Simulation summary

crystal, symmetry, case, theory, formation energy from the elements [eV atom⁻¹]
Ti6InSn, No. 25, superlattice with a 1 + 1 repeat, MACE-MPA-0 (machine-learned potential), -0.22